First-principles data

At the ωB97M-V//ωB97X-D3(BJ) level, bond cleavage in isolated BCl2(OSiH3)⁻ giving BCl2⁻ + SiH3O (remark: not checked against measurements; the ion is at best metastable) shows a 0 K dissociation energy of 4.94 eV.
According to ωB97M-V//ωB97X-D3(BJ), the gas-phase dissociation GaMe3(OMe2)⁺ → GaMe2(OMe2)⁺ + CH3 (remark: not checked against measurements) has a 0 K dissociation energy of 0.40 eV.
According to ωB97M-V//ωB97X-D3(BJ), the gas-phase dissociation TaH2F3⁻ → TaHF3⁻ + H (remark: not checked against measurements) has a 0 K dissociation energy of 2.91 eV.
According to ωB97M-V//ωB97X-D3(BJ), the gas-phase dissociation VCl3(NHMe)⁺ → VCl3 + NHMe⁺ (rearranged) (remark: not checked against measurements; the double hybrid and the other functionals disagree; the ion is at best metastable) has a 0 K dissociation energy of -0.19 eV.
According to ωB97M-V//ωB97X-D3(BJ), bond cleavage in isolated CF3CH2I⁻ giving CF3⁻ + CH2I (parent molecule: 1,1,1-trifluoro-2-iodoethane) (remark: not checked against measurements) has a 0 K dissociation energy of 3.43 eV.
According to ωB97M-V//ωB97X-D3(BJ), the gas-phase dissociation TiCpBr⁻ → TiCp + Br⁻ (remark: not checked against measurements; a ground state's spin is unsure) has a 0 K dissociation energy of 2.16 eV.
According to ωB97M-V//ωB97X-D3(BJ), the gas-phase dissociation AlCl2(PH3)⁻ (in loosely held pieces) → AlCl(PH3) + Cl⁻ (remark: not checked against measurements) has a 0 K dissociation energy of 1.75 eV.
According to ωB97M-V//ωB97X-D3(BJ), the gas-phase dissociation n-C3F7OCF=CF2⁺ → CF3CF2CFOCFCF2⁺ + F (parent molecule: perfluoro(propyl vinyl ether)) (remark: not checked against measurements) has a 0 K dissociation energy of 3.85 eV.
At the ωB97M-V//ωB97X-D3(BJ) level, the dissociation of Mo(CO)(PH3)⁺ into Mo(CO) and PH3⁺ in the gas phase (remark: not checked against measurements) shows a 0 K dissociation energy of 5.26 eV.
At the ωB97M-V//ωB97X-D3(BJ) level, the gas-phase H-loss channel [AsHBr]⁺ → [AsBr]⁺ + H (remark: not checked against measurements) shows a 0 K dissociation energy of 2.71 eV.
According to ωB97M-V//ωB97X-D3(BJ), the gas-phase dissociation Si(allyl)F3⁺ → Si(allyl)F2⁺ + F (remark: not checked against measurements) has a 0 K dissociation energy of 4.62 eV.
According to ωB97M-V//ωB97X-D3(BJ), the gas-phase dissociation NbCl4(SMe)⁻ → NbCl3(SMe)⁻ + Cl (remark: not checked against measurements) has a 0 K dissociation energy of 3.79 eV.
According to ωB97M-V//ωB97X-D3(BJ), the gas-phase dissociation InBr3(NHMe2)⁺ (in loosely held pieces) → InBr2(NHMe2)⁺ + Br (remark: not checked against measurements) has a 0 K dissociation energy of 0.97 eV.
According to ωB97M-V//ωB97X-D3(BJ), the gas-phase dissociation HfCl2⁺ → HfCl + Cl⁺ (remark: not checked against measurements) has a 0 K dissociation energy of 10.58 eV.
According to ωB97M-V//ωB97X-D3(BJ), the gas-phase fragmentation of TiOF2⁺ to O⁺ and neutral TiF2 (remark: not checked against measurements) has a 0 K dissociation energy of 8.81 eV.
According to ωB97M-V//ωB97X-D3(BJ), the gas-phase dissociation [(InBr3)2]⁺ (rearranged) → InBr3⁺ + InBr3 (remark: not checked against measurements) has a 0 K dissociation energy of 1.63 eV.